First-principles data

The etch step (*O)2Si(CH3)2 + HF(g) + HF(g) → (*O)SiF(CH3)2 + *OH + HF(g) (HF breaking the Si-O back bond, with a second HF as the proton's relay) on amorphous SiO₂ functionalized with Si-CH₃ at 4.1 groups per nm² (site: Si, initial bonds: O 1.64 Å, O 1.65 Å, C 1.84 Å, C 1.85 Å, bond broken: 1.65 Å, cell area: 1.45 nm²) was studied in HSE06-D3(BJ)//r2SCAN+rVV10 with a ωB97M-V cluster correction (remark: r2SCAN+rVV10 missed its lab check on barriers; may include the release of crowding strain; one patch of a glass that a learned potential made; one site of one small amorphous model), where its activation energy Ea with respect to the adsorbed reactant state equals 1.04 eV, its transition-state energy relative to the separated reactants equals 0.22 eV, its Ea,rev (from adsorbed products) equals 1.03 eV and its overall reaction barrier, taken as the greatest climb from any state to a later one on the energy profile including desorption equals 1.08 eV.
Within PBEsol on HSE06 geometries, interstitial O in wurtzite GaN (P63mc) (charge -1, spin 1/2, about Cs symmetry) (remark: this charge is never the stable one) is found to have a total spin population on the Ga atoms of 0.02 electrons, a total spin population on the N atoms of 0.70 electrons and a total spin population on the O atoms of 0.28 electrons.
H₂S on clean Si(100)-p(2×2) with buckled dimers (adsorbed without dissociation, 0.85/nm²) was studied in CCSD(T)-corrected RPA+rSE//r2SCAN+rVV10 (remark: this method missed its lab check; at best metastable, as a reacted form is lower in r2SCAN+rVV10), where its E_ads (negative for stable adsorption) equals -0.90 eV.
Within ωB97M-V//r2SCAN+rVV10, the reaction Al(CH3)3(g) → Al(CH3)2* + CH3* (dissociative adsorption; Al(CH3)2 goes to the As atom and CH3 to the Al atom) at two bonded surface atoms (bare Al and bare As) on bare AlAs(110) (in-plane supercell area 1.36 nm²) (remark: not checked against measurements) is found to have a binding energy before reaction (negative if bound) of -1.60 eV and an overall reaction energy, from the separated reactants to the product of -1.71 eV.
Within scalar-relativistic ωB97M-V, the isolated neutral N–K diatomic system (ΔE = E_pair − ΣE_atom, lowest electronic state identified) (remark: not checked against measurements) is found to have an interaction potential at an internuclear distance of 0.8 Å of 71.75 eV, an interaction potential at an internuclear distance of 0.9 Å of 41.06 eV, an interaction potential at an internuclear distance of 1 Å of 23.97 eV, an interaction potential at an internuclear distance of 1.1 Å of 14.48 eV, an interaction potential at an internuclear distance of 1.2 Å of 9.156 eV and an interaction potential at an internuclear distance of 1.3 Å of 6.077 eV.
An O atom (of a hydroxyl; neighbours Zn at 2.00 Å (which has 4 O), Zn at 2.07 Å (4 O), In at 2.22 Å (5 O); H at 0.983 Å; 0.98 Å from the defect) at an O vacancy holding two H (charge +2; as one H on metal and a hydroxyl; the missing O was bonded to 1 In and 3 Zn; nearest metals Zn at 1.9 Å, Zn at 2.2 Å, In at 2.3 Å, Zn at 2.8 Å and Zn at 3.1 Å) in a-In-Zn-O (cation ratio In:Zn = 1:5) was studied in r2SCAN (remark: not checked against measurements; a learned potential made the glass; without the cell's charged background, about 0.2 eV higher per unit of positive charge; with the core hole its sign may differ), where its initial-state O 1s core-level shift (CLS) from the mean O binding energy in the defect-free film equals 1.39 eV and its O 1s binding energy shift without final-state effects, relative to the same atom in the absence of the defect equals 1.38 eV.
Within r2SCAN ΔSCF, an In atom (with a share of the trapped electrons; neighbours O at 2.19, 2.25, 2.27, 2.31 and 2.34 Å; nearest metal In at 2.97 Å; 4.12 Å from the defect) at interstitial H (charge -1; as a hydroxyl; nearest metals In at 2.4 Å, In at 2.6 Å, In at 2.7 Å, In at 2.8 Å and Ga at 3.1 Å) in a-In-Ga-O (cation ratio In:Ga = 2:1) (remark: not checked against measurements; a learned potential made the glass; metals trap two of the electrons, and in HSE06 such forms are almost never as stable as charge +1; without the cell's charged background, about 0.2 eV higher per unit of positive charge) is found to have an In 3d core-level shift (CLS) from the mean In binding energy in the pristine film of -0.20 eV.
Within optB88-vdW//rev-vdW-DF2, Al(N(CH₃)₂)(Me-amd)* → Al(Me-amd)* + N(CH₃)₂* on the Al/Sc-terminated Al₃Sc(111) surface (Me-amd: N,N'-dimethylacetamidinate) (remark: the same calculation in rev-vdW-DF2 missed its lab check) is found to have an activation energy from the adsorbed reactant of 1.19 eV.
Within rev-vdW-DF2, the reaction H2O* + O* → 2 OH* on Si-terminated IrSi(011) (axes b < a < c) (remark: not checked against measurements) is found to have a ΔE_rxn (species adsorbed separately) of -1.95 eV.
A Ga atom (bonded to 4 O; 3.21 Å from the defect) at interstitial H (charge +1; as a hydroxyl; nearest metals Zn at 2.3 Å, Zn at 2.3 Å, Zn at 2.5 Å, In at 2.6 Å and Ga at 2.9 Å) in a-InGaZnO₄ was studied in LAK on r2SCAN geometries (remark: such values missed their lab check; a learned potential made the glass), where its ⁷¹Ga quadrupole coupling C_Q (eQV_zz/h) equals 17.6 MHz.
Within DD-PBE0, O interstitial in amorphous In-Ga-Zn-O (In:Ga:Zn = 5:1:6) (at a site where it rests at charge 0 as a peroxide ion, with O bonded to Zn at 2.00 Å, In at 2.18 Å, and O bonded to Zn at 2.05 Å, In at 2.20 Å, In at 2.34 Å) (remark: a learned potential made the glass; not checked against measurements, and a related check on crystals missed; a single hole may be bound too weakly; one site in one model; includes a lasting rearrangement of the glass) is found to have an effective correlation energy U_eff of -0.70 eV.
Within ωB97M-V/SMD//B3LYP-D4, the third transition state in the aqueous cleavage of the Si-N bond of Si(NHSiH3)2F-NHSiH3 (a cluster model of silicon nitride) by HO2⁻ (keeping its O-O bond) (3 further explicit waters, etchant at 1 mol/L, associative path; at this point: Si-N breaks) is found to have a WBI(Si–N_leaving) of 0.18, a q_IAO(central Si) of 1.83 e and an IAO charge q(N) of the leaving atom of -0.99 e.